DFT results

Compound; Space group; Method; Result
Sb2SiS2F6; C2, No. 5; r2SCAN+rVV10; net magnetic moment 0.00 μB/atom
KB2P2; Pmc21; DFT (r2SCAN); redness a* less yellowness b* 15
BiLiSe2; I4_1/amd, No. 141; DFT (r2SCAN); electronic permittivity 21.80
Tc2MoTi; Fm-3m, No. 225; DFT (r2SCAN); net magnetic moment 0.00 μB/atom